DFT results

Within SevenNet-l3i5 (machine-learned potential), the (10$\bar{1}$1) facet of Mn$_{3}$Sb$_{2}$ (R$\bar{3}$m) (t$_{film}$ = 13.4 Å) is found to have a surface energy of 0.85 J m-2. The (100) facet of CaZnGa$_{3}$ (I4mm) (t$_{film}$ = 4.1 Å) was studied in hybrid DFT (HSE06) (remark: doubtful: it includes the strain energy of another functional's geometry), where its surface energy equals 0.85 J m-2. Within DFT-PBEsol, the (101) surface of Sr5Mg4Zn (P4/mmm) (4.0 Å film) is found to have a surface energy of 0.63 J m-2. The (110) facet of Ti$_{3}$Cu (P4/mmm) (t$_{film}$ = 6.1 Å) was studied in SOGGA (remark: doubtful: it includes the strain energy of another functional's geometry), where its surface energy equals 2.14 J m-2. Within PBEsol+SOC, the (100) facet of CeSbTe (P4/nmm) (t$_{film}$ = 8.6 Å) is found to have a surface energy of 0.88 J m-2. Within DFT-PBEsol, the (110) facet of ScHfCu (I4mm) (t$_{film}$ = 4.4 Å) is found to have a surface energy of 1.54 J m-2. Within PET-MAD-S 1.6 (machine-learned potential), the (100) facet of Ti$_{4}$N$_{3}$ (I4/mmm) (t$_{film}$ = 8.4 Å) is found to have a surface energy of 1.87 J m-2. Within hybrid DFT (HSE06), the (100) facet of Co$_{2}$Ni$_{3}$Al$_{2}$ (C2/m) (t$_{film}$ = 11.2 Å) (remark: doubtful: it includes the strain energy of another functional's geometry) is found to have a surface energy of 2.01 J m-2. Within DFT (r2SCAN), the (100) facet of Au$_{3}$Ag$_{5}$ (I$\bar{4}$m2) (t$_{film}$ = 6.1 Å) is found to have a surface energy of 1.07 J m-2. The (100) facet of Ba$_{2}$TaAs$_{3}$ (Cmcm) (t$_{film}$ = 6.4 Å) was studied in hybrid DFT (HSE06) (remark: doubtful: it includes the strain energy of another functional's geometry), where its surface energy equals 0.58 J m-2. The (100) facet of PtAl$_{3}$ (Pnma) (t$_{film}$ = 6.8 Å) was studied in MACE-MPA-0 (machine-learned potential), where its surface energy equals 1.23 J m-2. The (010) facet of BaSr$_{2}$FeO$_{5}$ (Immm) (t$_{film}$ = 8.8 Å) was studied in hybrid DFT (HSE06) (remark: doubtful: it includes the strain energy of another functional's geometry), where its surface energy equals 1.16 J m-2. The (010) facet of ordered In$_{0.5}$Al$_{0.5}$N (Pna2$_{1}$) (t$_{film}$ = 16.6 Å) was studied in AM05 (remark: doubtful: it includes the strain energy of another functional's geometry), where its surface energy equals 1.89 J m-2. Within hybrid DFT (HSE06), the (110) surface of Ni4ZnAl3 (P4/mmm) (4.0 Å film) (remark: doubtful: it includes the strain energy of another functional's geometry) is found to have a surface energy of 1.74 J m-2. The (11$\bar{2}$0) facet of Co$_{3}$Zn (R$\bar{3}$m) (t$_{film}$ = 3.8 Å) was studied in hybrid DFT (HSE06) (remark: doubtful: it includes the strain energy of another functional's geometry), where its surface energy equals 1.75 J m-2. Within hybrid DFT (HSE06), the (11$\bar{2}$0) facet of CsAcTe$_{2}$ (R$\bar{3}$m) (t$_{film}$ = 7.2 Å) is found to have a surface energy of 0.47 J m-2.